Computed values

We ran HSE06 on the (010) surface of Tl5Cl3Br2 (space group C2/m) (8.8 Å film) and found that its ionization potential is 6.00 eV.